First-principles data

| Compound | Space group | Case | Method | Remark | Result |
|---|---|---|---|---|---|
| BaIrGa2 | P6_3/mmc | neutral H_i defect, 32-atom cell | r2SCAN+SOC | - | density of states within about 0.4 eV of the Fermi level 0.583 states/eV per atom |
| TlCr5S8 | C2/m | - | r2SCAN+rVV10 | not the ground state | computed widest gap near the Fermi level 0.796 eV; computed gap between filled and empty levels 0.796 eV |
| Tl2CN2 | P-1 | neutral N_C defect (site 2 of 2), 30-atom cell | DFT-PBEsol | - | computed widest gap near the Fermi level 1.333 eV; computed gap between filled and empty levels 0.000 eV |
| TiW2NbSe8 | P-6m2 | In_W defect, 12.5% In | r2SCAN+rVV10 | - | density of states within about 0.4 eV of the Fermi level 0.452 states/eV per atom |
| FrK2H3 | P-3m1 | - | hybrid DFT (HSE06) | - | computed band gap 3.35 eV |
| Y3Cu4Si2 (001) surface | C2/m | 15.3 Å film | HISS | - | computed band gap 0.00 eV |
| MgGa2 (110) surface | I4/mmm | 6.4 Å film | hybrid DFT (HSE06) | doubtful | density of states within about 0.2 eV of the Fermi level 0.324 states/eV per atom |
| HfNbMn2 | Fm-3m | - | DFT-PBEsol | - | lattice constant a 6.139 Å; density 10.94 g/cm³; mean distance to the nearest neighbour 2.658 Å; shortest distance between two atoms 2.658 Å |
| LiFePb2O6 | C2/c | - | DFT (r2SCAN) | not the ground state | shortest distance between two atoms 1.913 Å |
| Pb3SSe2 | P2_1/m | - | HSEsol | - | computed band gap 0.73 eV |
| CsSrF3 | P4/mbm | neutral Sr_Cs defect, 40-atom cell, from the pure elements | DFT (r2SCAN) | - | formation energy 1.20 eV |
| Sc2Ru3Al (100) surface | Cmmm | 10.8 Å film | MS-B86bl | - | density of states within about 0.2 eV of the Fermi level 0.924 states/eV per atom |
| Rb2CuVS4 | Fddd | Sn_V defect, 1 in 4 | DFT (r2SCAN) | - | lattice constant a 5.560 Å; lattice constant b 13.37 Å; lattice constant c 23.70 Å; mean distance from the doped site to its 4 nearest neighbours 2.382 Å; change in volume per atom 2.449 % |
| HfZr2CN2 (110) surface | I4/mmm | 4.6 Å film | PET-OMAD-S (machine-learned potential) | - | surface energy 1.60 J/m2 |
| BaPdIn | C2/m | - | DFT (r2SCAN) | - | formation energy -0.69 eV/atom |
| ScCu9Ga2 | C2/m | - | DFT (r2SCAN) | - | density of states within about 0.4 eV of the Fermi level 0.447 states/eV per atom |